We ran r²SCAN+rVV10//rev-vdW-DF2 on the elementary step CHCCHCC* + * → CHCCHC* + C* on Ir(100) (remark: the same calculation in rev-vdW-DF2 missed its lab check) and found that its intrinsic activation energy of the surface step, from the adsorbed reactant is 1.31 eV. We ran rev-vdW-DF2 on *CH3CH2I → *C2H5 + *I on CH2CHCHCH2*-precovered Ru(0001), 2.0 CH2CHCHCH2* nm⁻² (1.02 nm² cell) (remark: this method missed its lab check on clean surfaces' barriers; the barrier may be too low, as DFT didn't follow the whole path) and found that its intrinsic activation energy of the surface step, from the adsorbed reactant is 0.21 eV and its activation energy of the reverse reaction from the separately adsorbed products is 1.87 eV. When the reaction CHCCCC* → CHCCC* + C* on Al/Ru-terminated RuAl(110) is calculated with RPBE//rev-vdW-DF2, the intrinsic activation energy of the surface step, from the adsorbed reactant is 1.02 eV. When the surface reaction CH3CCCHCCHCH_ads → CHCHCCHC_ads + CH3C_ads at the Co/Si-terminated (110) surface of CoSi2 is calculated with optB88-vdW//rev-vdW-DF2 (remark: the same calculation in rev-vdW-DF2 missed its lab check), the intrinsic activation energy of the surface step, from the adsorbed reactant is 1.09 eV. We ran optB88-vdW//rev-vdW-DF2 on Rh(acac)(CO)2* → Rh(CH3C(O)CHC(CH2)O)(CO)2* + H* on Rh(211) with a CO precoverage of 7.3 per nm² (1.78 nm² cell, acac: acetylacetonate) (remark: the same calculation in rev-vdW-DF2 missed its lab check on clean surfaces' barriers; the barrier may be too high, as the path starts above the reactants' lowest state) and found that its intrinsic activation energy of the surface step, from the adsorbed reactant is 0.77 eV and its TS energy vs. gas-phase reactant is -1.63 eV. We ran r²SCAN+rVV10//rev-vdW-DF2 on the reaction Ti(N(CH3)2)3(Cp)* → Ti(CH3NCH2)(N(CH3)2)2(Cp)* + H* on Si-terminated C54-TiSi2(111) precovered with 17.6 Ti per nm² (1.82 nm² cell) (remark: the same calculation in rev-vdW-DF2 missed its lab check on clean surfaces' barriers; the program warned about an electronic state; an adsorbed state may be short-lived) and found that its intrinsic activation energy of the surface step, from the adsorbed reactant is 0.45 eV. When the elementary step CH3CH2I* → C2H5* + I* on Cl-covered Mo(110) with 8.9 preadsorbed Cl atoms per nm² (1.12 nm² cell) is calculated with r²SCAN+rVV10//rev-vdW-DF2 (remark: the same calculation in rev-vdW-DF2 missed its lab check on clean surfaces' barriers; the barrier may be too high, as the path starts above the reactants' lowest state; the saddle is mainly another motion than the bond's breaking), the intrinsic activation energy of the surface step, from the adsorbed reactant is 1.27 eV and the TS energy vs. gas-phase reactant is 0.90 eV. When the reaction CHCHCCHCHCHC* → CHCCHCHCHC* + CH* on Ni/Si-terminated NiSi(010) (axes b < a < c) is calculated with rev-vdW-DF2 (remark: this method missed its lab check; the surface itself rearranges; the barrier may be too low, as DFT didn't follow the whole path), the intrinsic activation energy of the surface step, from the adsorbed reactant is 1.33 eV. When the reaction Zr(CH3CH(CH2)CH3)I3* → Zr(CH3C(CH2)CH3)I3* + H* on Al-terminated D023-ZrAl3(110) is calculated with rev-vdW-DF2 (remark: this method missed its lab check; the barrier may be too low, as DFT didn't follow the whole path), the intrinsic activation energy of the surface step, from the adsorbed reactant is 0.54 eV. We ran rev-vdW-DF2 on the reaction Hhfac* → hfac* + H* on Al/Cu-terminated η2-CuAl(001) (axes b < c < a) (Hhfac: hexafluoroacetylacetone (enol), hfac: hexafluoroacetylacetonate) (remark: this method missed its lab check; the surface itself rearranges) and found that its intrinsic activation energy of the surface step, from the adsorbed reactant is 0.68 eV and its TS energy vs. gas-phase reactant is -2.28 eV. We ran rev-vdW-DF2 on the reaction Al(C2H5)2(hfac)* → Al(C2H5)(hfac)* + C2H5* on Al/Cu-terminated θ-CuAl2(101) (hfac: hexafluoroacetylacetonate) (remark: this method missed its lab check; an earlier saddle may be higher; further bonds break past the saddle) and found that its intrinsic activation energy of the surface step, from the adsorbed reactant is 0.42 eV and its TS energy vs. gas-phase reactant is -1.41 eV. When the reaction iPr-amd* → CH3CH(CH3)NC(CH3)NC(CH3)CH3* + H* on Al-terminated Ni2Al3(10-11) (iPr-amd: N,N'-diisopropylacetamidinate) is calculated with r²SCAN+rVV10//rev-vdW-DF2 (remark: the same calculation in rev-vdW-DF2 missed its lab check), the intrinsic activation energy of the surface step, from the adsorbed reactant is 1.09 eV.